DFT results

- SnTmRbBr6 [P312, no. 149]: HSE06 (remark: 4f levels left out) calculated lowest direct bandgap 4.26 eV, calculated E_gap with SO coupling 4.01 eV, calculated SOC-corrected minimum direct gap 4.01 eV
- tetrafluorophosphorane [P2_1/c, no. 14]: HSE06 calculated lowest direct bandgap 9.59 eV, calculated E_gap with SO coupling 9.56 eV
- ZnBe2Te3 [Cc]: HSE06 calculated lowest direct bandgap 3.14 eV, calculated E_gap with SO coupling 2.46 eV, calculated SOC-corrected minimum direct gap 2.90 eV
- SnNb2Te4 [P21/c]: HSE06 calculated lowest direct bandgap 0.21 eV, calculated E_gap with SO coupling 0.13 eV, calculated SOC-corrected minimum direct gap 0.18 eV
- strontium hexafluorotitanate [R-3m, no. 166]: r²SCAN calculated lowest direct bandgap 5.03 eV
- ScCuAgF6 [C2/c, no. 15]: HSE06 calculated lowest direct bandgap 3.48 eV
- CoLa4O8 [C2/c, no. 15]: HSE06 calculated lowest direct bandgap 2.72 eV
- Ag2Te3S [Cc, no. 9]: HSE06 calculated lowest direct bandgap 0.60 eV, calculated E_gap with SO coupling 0.32 eV, calculated SOC-corrected minimum direct gap 0.55 eV
- CeB2O4Br [P-1, no. 2]: r²SCAN+U calculated lowest direct bandgap 1.97 eV
- CeSF [P4/nmm]: HSE06 calculated lowest direct bandgap 2.02 eV
- VMnF5 [Immm, no. 71]: HSE06 calculated lowest direct bandgap 3.67 eV
- ZnCaOSe [P6_3mc, no. 186]: HSE06 calculated lowest direct bandgap 3.25 eV, calculated E_gap with SO coupling 3.11 eV, calculated SOC-corrected minimum direct gap 3.11 eV